DFT results

Al2La (Fd-3m, no. 227), off-stoichiometric, +0.2 at.% Al by PBEsol + transition-state theory with r2SCAN vibrations (remark: the same calculation in r2SCAN missed its lab check on diffusion in compounds; a lower path may exist) -> Arrhenius activation energy at 300 °C of the net-transport (not tracer) diffusivity of Al 1.73 eV, log10 of the net-transport (not tracer) diffusivity of Al in cm²/s at 100 °C -30.5, log10 of the net-transport (not tracer) diffusivity of Al in cm²/s at 300 °C -22.3, log10 of the net-transport (not tracer) diffusivity of Al in cm²/s at 400 °C -20.0